Rb₂SBr₃I₃ (#160) was studied in GGA-PBEsol, where its directional harmonic mean hole mass ⟨1/mh*⟩⁻¹ equals 0.818 m0 and its largest normal-mode wavenumber at the simulation cell's Brillouin-zone center equals 283.7 cm^-1.

A sheet of ordered SnS₁.₂₅Se₀.₇₅ (#6) (2L) was studied in MACE-MPA-0+D3(BJ) (machine-learned potential), where its cleavage energy equals 0.36 J/m2.

C substituting for N in Ga2NP (P-4m2) (1 in 8) was studied in PBE+D4 (remark: doubtful: it includes the strain energy of another functional's geometry), where its energy of substitution equals 2.13 eV.

A boron-for-silicon substitution (next to 1 Si and 3 Sn) in SnSi₂ (#164) (substituted fraction x = 1/16) was studied in PET-MAD-S 1.6 (machine-learned potential), where its energy of substitution equals 0.43 eV.